{"compound": "a-InGaZnO4 (low density, 4.75 g/cc)", "system": "O atom (neighbours In at 2.09 Å (which has 4 O), In at 2.10 Å (5 O), In at 2.14 Å (5 O); 2.46 Å from the defect) at an O vacancy holding one H (charge +1; as H on metal; the missing O was bonded to 3 In; nearest metals In at 1.9 Å, In at 2.1 Å, In at 2.1 Å, Zn at 3.2 Å and Zn at 3.4 Å)", "method": "HSE06 ΔSCF on r2SCAN geometries", "remark": "not checked against measurements; a learned potential made the glass; without the cell's charged background, about 0.2 eV higher per unit of positive charge", "EB(O 1s) − ⟨EB(O 1s, defect-free film)⟩ [eV]": -0.24}